Compound  Symmetry  Functional  Remark  Energy relative to the P-6m2 structure [meV/atom]
SrAgAs  I41md  LDA  doubtful: it includes the strain energy of another functional's geometry  20.91